DFT results

We ran r²SCAN+rVV10 on one Ne atom on free-standing monolayer 1H-MoS2 with a vacancy of one Mo and three of its S neighbours (cut from the upper face) (remark: the defect has reconstructed, with an atom moved to another site) and found that its vibrational zero-point correction to the saddle-point energy for permeation, measured from the free gas is 0.031 eV.
We ran r²SCAN+rVV10 on one H2 molecule on freestanding 1H-MoS2 monolayer with a Mo-centred vacancy complex that removes all six bonded S (remark: the empty opening is metastable; the gas bonds to the opening on its way, and may stay there; the molecule splits and forms again on the way; the molecule can also react with the sheet) and found that its vibrational zero-point correction to the saddle-point energy for permeation, measured from the free gas is 0.057 eV.
We ran r²SCAN+rVV10 on one NH3 molecule on free-standing monolayer hexagonal BN with a 13-atom nanopore (the three rings meeting at one B) whose 9 rim atoms each bear a single H and found that its vibrational zero-point correction to the saddle-point energy for permeation, measured from the free gas is 0.035 eV.